Simulation summary

| Formula | Space group | Functional | Remark | Result |
|---|---|---|---|---|
| TlVCl3 | Pm-3m | r2SCAN+U | - | maximum local magnetic moment 2.50 μB; magnetization 0.00 T; energy gain of the FM state over the most stable alternative spin configuration -45 meV per magnetic atom |
| K2Tc2F11 | I4/mmm | DFT (r2SCAN) | the magnetic order is undecided | magnetization M 0.00 μB per atom |
| K4GeSe4 | P-43m | HSEsol | - | E_form -1.02 eV/atom |
| LaMn2AsF4 | R3m | r2SCAN+U | the magnetic order is undecided | magnetization M 1.21 μB per atom |